Computed values

At the r²SCAN+rVV10//rev-vdW-DF2 level, the reaction 22/5 Ti5Si3(s) + Si2H6(g) → 19/5 Ti5Si4(s) + 3 TiH2(s) (remark: not checked against measurements) shows an electronic energy change of the reaction, ΔE of -5.41 eV, a Gibbs reaction energy at 200 °C, all gases at 1 bar each of -4.01 eV, a Gibbs reaction energy at 300 °C, all gases at 1 bar each of -3.74 eV and a Gibbs reaction energy at 400 °C, all gases at 1 bar each of -3.46 eV.